[DFT (r2SCAN)] non-crystalline InGaZnO₄, O atom (bonded to 2 In, 1 Ga and 1 Zn; 2.98 Å from the defect) at interstitial H (charge -1; as H on metal; nearest metals Zn at 1.7 Å, In at 2.1 Å, Zn at 2.9 Å, Ga at 3.0 Å and In at 3.2 Å) (remark: not checked against measurements; a learned potential made the glass; usually not the lowest form at this charge; includes a lasting rearrangement of the glass; without the cell's charged background, about 0.2 eV higher per unit of positive charge; with the core hole its sign may differ): initial-state ΔBE(O 1s) vs. the O mean in the defect-free film = 0.12 eV, O 1s BE shift (initial state only, same atom, defective minus pristine) = 0.09 eV